Within r2SCAN meta-GGA, an additional lead atom in the amorphous Al$_{2}$O$_{3}$ matrix (charge 0 e, most stable site in each amorphous cell, cell-averaged) (remark: this method missed its lab check; a learned potential made the glass; charge or spin leaves the guest in some cells) is found to have a nearest-neighbour distance from Pb of 2.37 Å.
Within r2SCAN meta-GGA, one Pb interstitial in FSG (SiOF) with 7% F (charge 0 e, most stable site in each amorphous cell, cell-averaged) (remark: this method missed its lab check; the glass is a bond-switching model) is found to have a nearest-neighbour distance from Pb of 2.91 Å.
Al-site Pb at the energy barrier top for 1/6[11$\bar{2}$] shear on (111) in Al in Fm$\bar{3}$m, cubic was studied in r2SCAN meta-GGA, where its nearest-neighbor distance of Pb on the site nearest the fault plane equals 2.915 Å, its nearest-neighbor distance of Pb far from the fault equals 2.93 Å and its relaxation volume far from the fault equals 16.6 Å³.